A Zn atom (bonded to 4 O; 2.54 Å from the defect) at interstitial H (charge -1; as a hydroxyl; nearest metals Zn at 2.5 Å, Ga at 2.5 Å, Zn at 2.5 Å, Ga at 2.6 Å and Ga at 3.0 Å) in Ga-Zn-O in the amorphous phase (Ga:Zn at. ratio 1:1) was studied in LAK on r²SCAN geometries (remark: such values missed their lab check; a learned potential made the glass; metals trap two of the electrons; includes a lasting rearrangement of the glass), where its ⁶⁷Zn quadrupole coupling constant (C_Q) equals -23.9 MHz.
Within LAK on r²SCAN geometries, a Zn atom (bonded to 5 O; 2.60 Å from the defect) at interstitial H (charge -1; as a hydroxyl; nearest metals Ga at 2.4 Å, Zn at 2.6 Å, Zn at 2.7 Å, Zn at 2.8 Å and Zn at 2.8 Å) in Ga-Zn-O in the amorphous phase (Ga:Zn at. ratio 1:5) (remark: such values missed their lab check; a learned potential made the glass; metals trap two of the electrons, and in HSE06 such forms are almost never as stable as charge +1; includes a lasting rearrangement of the glass) is found to have a ⁶⁷Zn quadrupole coupling constant (C_Q) of -18.4 MHz.